Compound & Space group & Theory & Atomic volume [Å³/atom] \\
\hline
TaTi$_{2}$HfN$_{4}$ & P4/mmm, tetragonal & DFT (r2SCAN) & 10.4 \\